At the ωB97M-V//PBE0-D3(BJ) level, the gas-phase reaction Ni(EtCp)2 + HF → Ni(EtCp)F + EtCpH (remark: not checked against measurements) shows a reaction enthalpy at 298 K of 57.1 kJ/mol, a Gibbs energy of reaction at 298 K and 1 bar of 40 kJ/mol, a Gibbs energy of reaction at 500 K and 1 bar of 28 kJ/mol and a Gibbs energy of reaction at 700 K and 1 bar of 18 kJ/mol.
At the a mean-field microkinetic model on optB88-vdW//rev-vdW-DF2 (worse than guessing on published processes) level, ABC-type thermal ALD of TiAl (A = TiBr₄, B = Al(CH₃)₃, C = H₂) on the Al-terminated γ-TiAl(110) surface (doses: 10 Pa for 2 s then 100 Pa for 10 s then 100 Pa for 10 s, with 5 s purges) (remark: this model missed its lab check; saturation is unsure, as dense layers rebuild the surface; no growth of TiAl, with solid C favoured; that may be false, as this functional puts deposition too far uphill) shows a net Al growth per cycle (400 °C) of 0.00 atoms/nm² and a net Ti growth per cycle (400 °C) of 0.00 atoms/nm².
At the ωB97X-D3(BJ) level, the gas-phase reaction MoF₆ + N₂H₄ → Mo(NH₂NH)F₅ + HF shows an activation entropy at 298 K and 1 bar (from separated reactants, singlet path) of -163.7 J/(mol K) and a zero-point contribution to the activation enthalpy (from separated reactants, singlet path) of 2.4 kJ/mol.
According to r2SCAN with HSE06 band edges, Er replacing Zr (Er_{Zr}) in ordered Hf₀.₅Zr₀.₅O₂ (No. 2) (ordered alloy, under the most favorable growth conditions for the defect, Δμ_Er = -8.1 eV and Δμ_Zr = -9.04 eV relative to the elemental phases) (remark: the guest's 4f shell is frozen; not checked against measurements) has a formation energy with Fermi level at valence band top (charge +1) of 1.17 eV, a formation energy with Fermi level at valence band top (charge -1) of 2.62 eV and a formation energy with Fermi level in mid gap of -0.07 eV.
At the r2SCAN+rVV10 level, the (011) surface of antipolar orthorhombic (Pbca) ZrO2 (long axis a, with water at a chemical potential of -1.5 eV from a free molecule's energy at 0 K, lowest termination found) (remark: not checked against measurements) shows a water coverage of 4.1 H2O per nm².
According to GGA-PBEsol, Fe in an interstitial position (Feᵢ) in C (No. 227) (charge q = 0, 2S = 2) (remark: from a small supercell, whose images affect the defect strongly) has an on-site force constant of Fe (softest direction) of 40.9 eV/Å², an on-site force constant of Fe (intermediate direction) of 48.7 eV/Å² and an on-site force constant of Fe (stiffest direction) of 68.1 eV/Å².
At the LC-ωPBE-D3(BJ)/SMD//B3LYP-D4 with no outer waters level, the aqueous conversion of [Cu(C4H4NO2)(H2O)4]⁺ (square pyramidal, doublet, ligand bound by 1 amide N) to [Cu(C4H4NO2)(H2O)3]⁺ (square planar, doublet, ligand bound by 1 amide N) (balanced by liquid water; ligand, in any protonation state: succinimidate) (remark: not checked against measurements) shows a standard Gibbs energy change at 25 °C of 6.0 kJ/mol.
At the r²SCAN level, a free-standing 0.7 nm thick (110) film of Ta (Im-3m) (3 atomic layers, with 6.5 Cl atoms/nm² adsorbed in an ordered layer on the top face, 300 K, current along [001]) (remark: not checked against measurements) shows a ballistic conductance per width (Fermi level shifted by -0.2 eV) of 11.4 G₀/nm, a ballistic conductance per width (Fermi level shifted by -0.1 eV) of 12.1 G₀/nm, a ballistic conductance per width (Fermi level shifted by +0.1 eV) of 11.5 G₀/nm and a ballistic conductance per width (Fermi level shifted by +0.2 eV) of 10.8 G₀/nm.
According to ωB97M-V//ωB97X-D3(BJ), the gas-phase ion-pair formation e⁻ + MoO2MeCl → Mo(O)MeCl⁺ + O⁻ + e⁻ (remark: not checked against measurements; unsure, as CCSD(T) disagrees) has a thermochemical threshold energy at 0 K of 13.16 eV.
At the r²SCAN level, an Y monovacancy (V_{Y}) in YSi (No. 63) shows a relaxation volume (192-site supercell) of -3.1 Å³ and a distance from the vacant site to the nearest Si atom of 2.94 Å.
At the ωB97X-D3(BJ) level, gaseous Ni(OMe) (name: methoxonickel) shows a Ni-O distance of 1.761 Å.
According to ωB97M-V//ωB97X-D3(BJ), the gas-phase dissociative ionization e⁻ + TeH(vinyl) → TeH + C2H3⁺ + 2 e⁻ (remark: not checked against measurements) has a thermochemical threshold energy at 0 K of 11.00 eV.